Computed values

DFT-PBEsol run on S at the Σ13 (31-40)[0001] symmetric tilt grain boundary in hcp Ru, one solute atom per 0.83 nm² (remark: the same calculation in r2SCAN missed its lab check) finished: solute segregation energy to the lowest-energy site from a substitutional site in bulk Ru (negative if bound) = -2.47 eV
DFT-PBEsol run on Ru(0001)/β-Si₃N₄(0001) CSL heterointerface containing Nb, 1 solute per 1.58 nm², 25:3 surface unit cell match, twist angle 30°, Si₃N₄ strain 2.6% and 2.6% (remark: not checked against measurements; an idealized interface, with no sites tried inside the Si3N4) finished: solute segregation energy to the lowest-energy site from a substitutional site in bulk Ru (negative if bound) = -1.11 eV
DFT-r2SCAN run on Ag at the coincidence interface of Ru(0001) with O-terminated α-quartz SiO2(0001), substituting on the most open Ru site, one solute atom per 0.82 nm², matched at 13:4 surface cells, rotated by 13.9°, SiO2 strained by -0.9% and -0.9% (remark: not checked against measurements; an idealized interface, with no sites tried inside the SiO2) finished: solute segregation energy, referenced to a substitutional site in bulk Ru (negative values favour segregation) = -1.61 eV
RPBE run on Cr at the Ru/TiN coincidence phase boundary, (0001) plane of Ru against the N-terminated (111) plane of TiN, 1 solute per 1.01 nm², 16:13 surface unit cell match, twist angle 13.9°, TiN strain 0.3% and 0.3% (remark: not checked against measurements; an idealized interface, with no sites tried inside the TiN) finished: solute segregation energy to the lowest-energy site from a substitutional site in bulk Ru (negative if bound) = -0.82 eV
DFT-r2SCAN run on Ni at the Ru(0001)/N-terminated WC-type TaN(0001) coincidence interface, 1 solute per 1.01 nm², 16:13 surface unit cell match, twist angle 13.9°, TaN strain 2.2% and 2.2% (remark: not checked against measurements; an idealized interface, with no sites tried inside the TaN) finished: solute segregation energy to the lowest-energy site from a substitutional site in bulk Ru (negative if bound) = -0.58 eV
DFT-r2SCAN run on S at the Ru(0001)/N-terminated wurtzite AlN(0001̄) coincidence interface, 1 solute per 0.76 nm², 4:3 surface unit cell match, twist angle 30°, AlN strain 0.5% and 0.5% (remark: not checked against measurements; an idealized interface, with no sites tried inside the AlN) finished: solute segregation energy to the lowest-energy site from a substitutional site in bulk Ru (negative if bound) = -2.38 eV
rev-vdW-DF2 run on S at the Ru(0001)/bilayer graphene coincidence interface, solute coverage of one atom per 0.82 nm², surface unit cells matched 13:16, relative rotation 13.9°, -1% and -1% strain on graphene (remark: not checked against measurements; an idealized interface, with no sites tried inside the graphene) finished: solute segregation energy to the lowest-energy site from a substitutional site in bulk Ru (negative if bound) = -2.45 eV